Relaxed structures from a DFT study of these cases:
- interstitial N in Al3Ir (P63/mmc)
- the rearranged defect that began as N on Al's site in Al3Ir (P63/mmc)
- interstitial N next to a vacancy of Ir in Al3Ir (P63/mmc)

They can include metastable forms and reference structures, such as a clean host or a free molecule. Learned potentials proposed many of the starting structures, and made any amorphous part.

A periodic cell (Al144Ir47N), relaxed in r2SCAN:
192
Lattice="0 14.7977 0 -12.8152 -7.3988 0 0 0 15.4916" pbc="T T T"
N -1.22 3.171 0.329
Al -2.101 1.384 0.476
Al -0.113 4.827 0.476
Al -8.649 -2.462 0.632
Al -6.469 1.194 0.62
Al -10.649 1.261 0.613
Al -4.163 4.87 0.625
Al -8.513 4.968 0.633
Al -10.388 8.464 0.638
Al -6.424 8.588 0.633
Al -2.133 8.705 0.62
Al -4.28 12.291 0.613
Al -0.056 12.421 0.632
Al -12.793 -7.113 1.838
Al -10.916 -3.861 1.838
Al -12.798 0.006 1.817
Al -4.268 -0.017 1.817
Al -6.444 -3.704 1.917
Ir -6.412 -1.238 1.929
Ir -4.262 2.437 1.94
Ir -12.813 2.473 1.929
Ir -8.553 2.47 1.939
Al -10.693 3.733 1.917
Al -6.382 3.674 1.912
Ir -6.36 6.138 1.949
Ir -2.106 6.172 1.94
Al -4.237 7.389 1.912
Ir -4.28 9.872 1.939
Ir -10.673 -1.241 1.95
Al -8.556 -0.016 1.996
Al -1.984 3.612 2.024
Ir -10.656 6.199 1.96
Ir -8.56 9.828 1.96
Al -2.128 11.117 1.996
Ir -2.126 13.563 1.95
Al -8.471 7.357 2.098
Al -8.647 -2.562 3.234
Al -4.308 -2.438 3.246
Al -12.785 -2.328 3.229
Al -2.241 1.138 3.229
Al -10.722 1.251 3.246
Al -4.237 4.913 3.231
Al -12.784 5.07 3.234
Al -6.371 1.206 3.25
Al -8.512 4.865 3.27
Al -10.66 8.621 3.345
Al -6.334 8.639 3.27
Al -2.094 8.614 3.25
Al -0.094 2.521 3.824
Al -6.484 -1.269 4.476
Al -10.656 -1.201 4.499
Al -8.54 2.414 4.498
Al -4.272 2.457 4.492
Al -6.374 6.146 4.497
Al -10.598 6.155 4.523
Al -2.128 6.17 4.492
Al -8.494 9.8 4.523
Al -4.225 9.889 4.498
Al -0.007 9.95 4.476
Al -2.152 13.528 4.499
Al -12.789 -7.325 5.641
Al -10.73 -3.759 5.641
Al -2.08 3.667 5.716
Ir -8.58 -2.497 5.794
Ir -12.807 -2.418 5.818
Al -12.803 0.027 5.775
Al -4.289 -0.024 5.775
Ir -6.416 1.207 5.807
Ir -2.173 1.202 5.818
Ir -10.671 1.253 5.802
Al -10.672 3.716 5.823
Al -6.383 3.676 5.808
Ir -8.509 4.902 5.818
Ir -4.233 4.91 5.797
Ir -12.807 4.98 5.794
Al -4.239 7.389 5.808
Ir -6.364 8.617 5.818
Ir -2.118 8.652 5.807
Al -6.418 11.084 5.823
Ir -4.285 12.314 5.802
Al -8.554 -0.019 5.866
Al -8.479 7.361 5.878
Ir -10.576 8.572 5.895
Al -2.125 11.117 5.866
Al -12.782 -4.952 6.949
Al -8.587 -4.916 7.146
Al -10.709 -1.291 7.114
Al -6.378 -1.24 7.123
Al -2.101 -1.179 7.114
Al -12.794 2.444 7.123
Al -4.25 2.447 7.113
Al -8.536 2.486 7.131
Al -6.363 6.14 7.141
Al -10.715 6.195 7.146
Al -2.108 6.157 7.113
Al -4.285 9.849 7.131
Al -2.096 1.281 8.342
Al -0.022 4.874 8.342
Al -10.692 -6.158 8.399
Al -8.536 -2.438 8.357
Al -10.65 1.205 8.358
Al -6.416 1.233 8.367
Al -4.235 4.912 8.36
Al -8.55 4.959 8.374
Al -6.434 8.625 8.374
Al -2.14 8.639 8.367
Al -4.232 12.32 8.358
Al -0.021 12.31 8.357
Al -12.814 -0.015 9.645
Al -4.258 0.006 9.645
Ir -8.547 -4.921 9.704
Al -10.679 -3.697 9.653
Al -6.405 -3.693 9.668
Ir -10.665 -1.236 9.661
Ir -6.401 -1.229 9.679
Al -8.532 0.006 9.726
Al -0.002 -0.001 9.653
Ir -8.545 2.469 9.683
Ir -4.272 2.478 9.662
Ir -0.001 2.467 9.669
Al -10.683 3.694 9.668
Al -6.414 3.707 9.665
Al -2.136 3.699 9.722
Ir -10.692 6.163 9.704
Ir -6.419 6.172 9.696
Ir -2.146 6.16 9.662
Al -8.562 7.41 9.74
Al -4.281 7.4 9.665
Ir -4.275 9.865 9.683
Ir 0 9.857 9.679
Al -2.135 11.085 9.726
Ir -2.126 13.553 9.661
Al -10.765 -6.116 11.025
Al -12.782 -2.481 10.953
Al -8.56 -2.497 11.003
Al -4.288 -2.446 11.003
Al -10.705 1.237 11.003
Al -2.106 1.212 10.953
Al -6.352 1.267 11.017
Al -8.566 4.918 11.018
Al -12.797 4.962 11.003
Al -4.306 4.952 11.008
Al -2.138 8.567 11.017
Al -6.407 8.659 11.018
Al -10.689 -1.254 12.233
Al -6.471 -1.231 12.233
Al -2.122 -1.215 12.233
Al -8.544 2.435 12.235
Al -4.123 2.526 12.236
Al -2.113 6.007 12.236
Al -6.443 6.186 12.25
Al -4.245 9.881 12.235
Al -0.034 9.919 12.233
Al -8.615 -4.953 12.258
Al -10.697 6.238 12.258
Al -0.088 2.517 12.394
Ir -12.802 -2.311 13.431
Ir -2.264 1.144 13.431
Al -4.363 -0.03 13.479
Al -10.673 3.735 13.506
Al -6.379 3.689 13.496
Al -4.249 7.38 13.496
Al -0.019 7.493 13.479
Al -6.435 11.075 13.506
Ir -8.585 -2.492 13.568
Ir -4.323 -2.489 13.556
Al -8.597 -0.016 13.598
Ir -6.476 1.217 13.565
Ir -10.686 1.289 13.556
Ir -8.515 4.933 13.571
Ir -4.209 4.896 13.576
Ir -12.813 4.981 13.568
Al -8.533 7.393 13.634
Ir -10.658 8.62 13.552
Ir -6.393 8.607 13.571
Ir -2.157 8.699 13.565
Al -2.149 11.152 13.598
Al -10.767 -3.696 13.706
Al -0.046 0.074 13.706
Al -1.973 3.605 14.048
Al -4.364 2.402 14.849
Al -2.127 6.278 14.849
Al -8.496 -4.898 14.875
Al -6.449 -1.284 14.875
Al -10.787 -1.196 14.876
Al -2.222 -1.159 14.876
Al -12.791 2.528 14.875
Al -8.541 2.511 14.863
Al -10.685 6.107 14.875
Al -6.322 6.116 14.884
Al -4.309 9.841 14.863
Al -12.451 -5.143 15.348
